AuCu<sub>3</sub>O<sub>2</sub> (R-3m) (temperature: 600, bands: hse06, carriers: holes, doping: 19) was studied in strained cells' levels (r2SCAN, without spin-orbit coupling), where its deformation potential E<sub>def</sub> of the valence band equals 3.7 eV.
Sn<sub>2</sub>Zn<sub>3</sub>K<sub>2</sub>Sb<sub>6</sub> (I-43m) (temperature: 600, bands: hse06, carriers: holes, doping: 19) was studied in strained cells' levels (r2SCAN, without spin-orbit coupling), where its deformation potential E<sub>def</sub> of the valence band equals 3.6 eV.
Within strained cells' levels (r2SCAN, without spin-orbit coupling), Bi<sub>5</sub>AgS<sub>8</sub> (C2/m) (temperature: 600, bands: hse06, carriers: holes, doping: 19) is found to have a deformation potential E<sub>def</sub> of the valence band of 2.2 eV.
Within strained cells' levels (r2SCAN, without spin-orbit coupling), CuSbTeSe (Pnma) (temperature: 600, bands: hse06, carriers: holes, doping: 19) is found to have a deformation potential E<sub>def</sub> of the valence band of 1.1 eV.
Within strained cells' levels (r2SCAN, without spin-orbit coupling), AlAuGeTe<sub>4</sub> (I-4) (temperature: 600, bands: hse06, carriers: holes, doping: 19) is found to have a deformation potential E<sub>def</sub> of the valence band of 2.5 eV.
Within strained cells' levels (r2SCAN, without spin-orbit coupling), rock-salt PbTe (Fm-3m) (temperature: 600, bands: hse06, carriers: holes, doping: 19) is found to have a deformation potential E<sub>def</sub> of the valence band of 2.8 eV.
kesterite ZnCu<sub>2</sub>GeS<sub>4</sub> was studied in strained cells' levels (r2SCAN, without spin-orbit coupling), where its deformation potential E<sub>def</sub> of the valence band equals 1.8 eV.
Pb<sub>3</sub>CaTe<sub>4</sub> (Pm-3m) (temperature: 600, bands: hse06, carriers: holes, doping: 19) was studied in strained cells' levels (r2SCAN, without spin-orbit coupling), where its deformation potential E<sub>def</sub> of the valence band equals 2.3 eV.
Within strained cells' levels (r2SCAN, without spin-orbit coupling), Cu3Au3Nb2Se8 (R3m) (temperature: 600, bands: hse06, carriers: holes, doping: 19) is found to have a deformation potential E<sub>def</sub> of the valence band of 1.1 eV.
Within strained cells' levels (r2SCAN, without spin-orbit coupling), Ga<sub>2</sub>Te<sub>5</sub> (C2/m) (temperature: 600, bands: hse06, carriers: holes, doping: 19) is found to have a deformation potential E<sub>def</sub> of the valence band of 2.2 eV.
Within strained cells' levels (r2SCAN, without spin-orbit coupling), Zn<sub>3</sub>MgSb<sub>4</sub> (P2<sub>1</sub>) (temperature: 900, bands: hse06, carriers: holes, doping: 19) is found to have a deformation potential E<sub>def</sub> of the valence band of 1.7 eV.
MgTe<sub>9</sub> (C2) (temperature: 600, bands: hse06, carriers: holes, doping: 19) was studied in strained cells' levels (r2SCAN, without spin-orbit coupling), where its deformation potential E<sub>def</sub> of the valence band equals 1.9 eV.